monoclinic YAg₅ (C2/m), keeping the ScAg₅ lattice | HISS+SOC | computed bandgap: 0.0 eV
Sr2AgBi (Fm-3m) | RPA@r2SCAN | ΔE relative to P4/mmm (form 1): -124.7 meV per atom
orthorhombic BWO (Aea2), (100) plane strained biaxially by +1% | DD-RSH-CAM | computed minimum direct energy gap: 4.332 eV
Fe4MnPdPt4Ni2 (P4mm) | PBEsol | ΔHf: -0.1 eV per atom
rhombohedral CS₁₄ (R3̄m), pressure: 1 GPa | HSE06+D3 (remark: doubtful) | electron band mass: 0.57 m₀
tetragonal TaNb₅Ir₂ (P4̄m2) | PBEsol | average DOS within approximately ±0.2 eV of the Fermi level: 0.644 states/eV per atom
tetragonal Ag₄CuAuBi₂Te₈ (I4̄m2) | PET-OMat-S (machine-learned potential) | bulk modulus B: 37 GPa
hexagonal Co₄InNi (P6̄m2) | PBEsol | lowest optical-branch frequency at the BZ center (negative for an imaginary mode): 67.27 cm⁻¹
rhombohedral In₃B₂P₅ (R3̄m) | vdW-DF-cx (remark: doubtful: it includes the strain energy of another functional's geometry) | ΔHf: 0.3 eV per atom
trigonal Sr₂SH₂ (P3̄m1) | SG4 | transverse sound velocity vt of the polycrystalline aggregate: 2.880 km/s | θD from the mean sound velocity: 347.3 K
cubic elemental iron (Fm3̄m), two-up, two-down spin sequence | PBEsol | average DOS within approximately ±0.4 eV of the Fermi level: 1.353 states/eV per atom | maximum spin magnetic moment on a single atom: 1.238 Bohr magnetons | relative energy ΔE (FM start = 0): -25.33 meV per Fe atom [measured: Fe (γ (fcc)): ordered moment = 0.7 μB (for Fe, precipitates in fcc copper, 1.5-4.6 K, neutron diffraction)]
tetragonal InBiSe₂ (P4/mmm) | HSE06 (remark: doubtful: it includes the strain energy of another functional's geometry) | ΔHf: -0.3 eV per atom
orthorhombic In₂Ga₂SbTe₃ (Imm2), keeping the Al₂In₂SbTe₃ lattice | PBEsol | mean distance to the closest neighbouring atom: 2.908 Å | average distance from the Ga site to its 6 nearest neighbors: 2.954 Å
In2Al5P5Sb2 (R3m) | MACE-MPA-0 (machine-learned potential) | volume per atom: 25 Å^3/atom
trigonal HfVSn₂S₈ (P3m1), (0001) plane strained biaxially by +0.5% | LDA | average DOS within approximately ±0.4 eV of the Fermi level: 0.263 states/eV per atom | spin polarization near the Fermi level: 72.40 % | maximum spin magnetic moment on a single atom: 1.113 Bohr magnetons
Ta4SiC2P (P-6m2) | r2SCAN | calculated density: 12.27 g/cc | mean distance to the closest neighbouring atom: 2.312 Å | lattice parameter a: 3.275 Å | unit-cell parameter c: 11.75 Å | average distance from the Ta site to its 3 nearest neighbors: 2.220 Å